DFT results

- clean GaP(110), neutral Zn atom on Ga's site, 1.25 nm² cell: r²SCAN+rVV10 Bader charge of the Zn atom (in the top atomic layer) 0.62 e, Bader charge of the Zn atom (in the second atomic layer) 0.64 e, Bader charge of the Zn atom (in the third atomic layer) 0.64 e, Bader charge of the Zn atom (in the fourth atomic layer) 0.65 e, Bader charge of the Zn atom (in the sixth atomic layer) 0.65 e
- clean AlSb(110), neutral Zn atom on Al's site, 1.61 nm² cell: r²SCAN+rVV10 Bader charge of the Zn atom (in the top atomic layer) 0.32 e, Bader charge of the Zn atom (in the second atomic layer) 0.33 e, Bader charge of the Zn atom (in the third atomic layer) 0.34 e, Bader charge of the Zn atom (in the fourth atomic layer) 0.35 e, Bader charge of the Zn atom (in the sixth atomic layer) 0.35 e